First-principles data

HSE06 gives H_i defect in amorphous In-Ga-Zn oxide, cation ratio In:Ga:Zn = 5:1:6 (site average) (remark: a learned potential made the glass; not checked against measurements; leaves out levels buried in the valence band, so may be too shallow; some of its traps are shallow in r2SCAN, and may ionise in a larger cell) a filled Kohn-Sham defect level relative to the conduction band minimum (charge -1, as a hydroxyl beside two trapped electrons) of -0.70 eV. RPBE on r²SCAN+rVV10 geometries gives individual Pd atom on a free-standing 1H-WSe2 membrane with a defect cut from its upper face by removing one W and three Se atoms bonded to it (remark: not checked against measurements; leaving the opening costs more; this method shows no barrier at that structure) a penetration barrier from below, relative to the landing site of -0.02 eV. r²SCAN+rVV10 gives Ti-doped wurtzite GaN with Ti on 18.8% of cation sites and charge-compensating vacancies on 6.25% of cation sites (stress-free, single Ga36Ti9N48 special quasirandom structure, lowest-barrier path found without constraints for polarization reversal in 48 formula units) (remark: not checked against measurements) a polarisation switching barrier of 94.0 meV per formula unit. r²SCAN-D4/SMD//B3LYP-D4 gives the aqueous cleavage of the Si-Si bond of Si(OH)2F-SiH3 (a cluster model of silicon) by HF2⁻ (3 further explicit waters, etchant at 1 mol/L, associative path) (remark: this method missed its lab check) a Gibbs energy change ΔG for forming the prereaction complex from the separated reactants at 25 °C of -0.2 kJ/mol, a G_rel of the 1st TS (forming Si–F bond, 25 °C, zero at separated reactants) of 15.9 kJ/mol, a free energy of intermediate 1 (adduct) at 25 °C with respect to the separated reactants of 1.7 kJ/mol, a ΔG‡ of TS2 (Si–Si scission, 25 °C) measured from the separated reactants of 59.9 kJ/mol, a relative Gibbs energy ΔG of INT2 (bond cleaved, incoming group bound to the central atom, 25 °C, separated reactants as zero) of 25.1 kJ/mol and a G_rel of the product complex (25 °C, reference: infinitely separated reactants) of -122.2 kJ/mol. r²SCAN+rVV10 predicts that the etch step *AlF + HF(g) → *AlF-F + H (on 1 N) (HF splitting its H-F bond) on F/H-terminated AlN(10-10) (one F per surface Al, one H per surface N) (0.93 nm² supercell) (remark: the saddle covers only a later part of the step) has a Al-F distance at the transition state (a bond that the reaction forms) of 1.84 Å, a scissile F–H bond length in the transition structure of 1.06 Å and a TS imaginary frequency (lower bound) of 646 cm⁻¹. r²SCAN-D4//ωB97X-D3(BJ) predicts that the O2CH⁺ (rearranged structure) + GeCl3⁻ ion-pair channel of electron collisions with GeCl3(O2CH) in the gas phase (remark: not checked against measurements) has a thermodynamic threshold energy at 0 K of 7.50 eV. ωB97M-V//ωB97X-D3(BJ) predicts that the gas-phase dissociation WF5(NEtMe)⁺ → WF5⁺ + NEtMe (remark: not checked against measurements; the ion is at best metastable) has a dissociation energy at 0 K of 3.09 eV. r²SCAN + harmonic transition-state theory gives a regular Si-O bond near the interface of HfO2/SiO2 on Si0.75Ge0.25(001) strained to Si (0.5 Å into the amorphous SiO2 from interface 1, the upper (001) face of Si0.75Ge0.25 against SiO2, total charge 0, reaction: Si-O + H2O → Si-OH + H-O) (remark: one path at one site in one model; only H's modes are counted; no tunnelling; not checked against measurements) a kH/kD for the forward reaction at 125 °C of 3.3 and a kH/kD for the forward reaction at 400 °C of 2.1. transition-state theory on rev-vdW-DF2//r²SCAN+rVV10 predicts that the reaction Ru(EtCp)2 → Ru(EtCp)* + EtCp* (Ru(EtCp)2 = bis(ethylcyclopentadienyl)ruthenium) at a full inhibitor layer of bis(dimethylamino)dimethylsilane (bound by SiMe2(NMe2)2 → SiC4H12N* + C2H6N*; 1.3 per nm²) on bare W(110) surface (1.48 nm² surface unit cell, gas-phase pressure of 10 Pa) (remark: not checked against measurements; from a constrained structure, not a true saddle; the inhibitors move aside, over an unknown barrier; with estimated vibrations) has a log10 k_fwd (k_fwd in s⁻¹, adsorbed reactant) at 250 °C of -10.8. scalar-relativistic r²SCAN gives the helium–silver neutral-atom pair in isolation (lowest-energy spin-unrestricted solution found) a N↑ − N↓ at 0.3 Å separation of 1, a N↑ − N↓ at 0.35 Å separation of 1, a N↑ − N↓ at 0.4 Å separation of 1, a N↑ − N↓ at 0.45 Å separation of 1, a N↑ − N↓ at 0.5 Å separation of 1 and a N↑ − N↓ at 0.6 Å separation of 1. optB88-vdW//r²SCAN+rVV10 gives tetrakis(dimethylamido)hafnium adsorbed on a full inhibitor layer of trimethoxy(propyl)silane (bound by Si(nPr)(OMe)3 → SiC5H13O2* + CH2O* + ½ H2; 2.0 per nm²), less one molecule per cell, on bare Mo(110) (1.54 nm² cell) (remark: not checked against measurements) a ΔE_ads for the molecularly adsorbed state (negative = stable) of -0.89 eV. rev-vdW-DF2 gives the decomposition of surface-bound SiCH3 to surface-bound CH3 and silicon adatom on Co(0001) a length of the breaking C-Si bond in the transition state of 2.28 Å, an imaginary frequency of the transition state (magnitude, rigid slab) of 148 cm⁻¹, a Q_ads^TS (Bader, net) of 0.15 e and a zero-point energy correction to the forward activation energy of -0.07 eV. RPBE//rev-vdW-DF2 predicts that CH2N adsorbed on Si-terminated IrSi(011) (axes b < a < c) (remark: the same calculation in rev-vdW-DF2 missed its lab check) has a formation energy relative to CH4(g), NH3(g) and H2(g) of 2.00 eV. scalar-relativistic ωB97M-V gives the scandium–cobalt neutral-atom pair in isolation (lowest-lying state found, measured from the free-atom dissociation limit) (remark: not checked against measurements) an interatomic potential energy U(r) at r = 1.1 Å of 30.85 eV, an interatomic potential energy U(r) at r = 1.2 Å of 16.62 eV, an interatomic potential energy U(r) at r = 1.3 Å of 8.243 eV, an interatomic potential energy U(r) at r = 1.4 Å of 3.566 eV, an interatomic potential energy U(r) at r = 1.5 Å of 1.129 eV and an interatomic potential energy U(r) at r = 1.6 Å of -0.008 eV. r²SCAN + Landauer transport predicts that the bcc Mo(110) / 7 atomic planes of bcc W(110) / bcc Mo(110) junction (listed from the bottom up, strained by up to 0.4%, close-packed rows parallel) (remark: this method missed its lab check on sharp joins of pure metals; an idealized interface) has an areal resistance of 0.482 fΩ m², a mean electron reflection probability of 35.7 % and a conductance per area from the Landauer formula of 0.7407 ×10¹⁵ S/m². DLPNO-CCSD(T)/CBS//B3LYP-D4 plus ωB97M-V/SMD solvation with no outer waters gives the formation of [BF(OH)2] and H2O from [B(OH)3] and HF in aqueous solution (remark: not checked against measurements, and ωB97M-V/SMD's mean absolute error on binding constants is 8.1 log units) a log K at 25 °C of 2.6.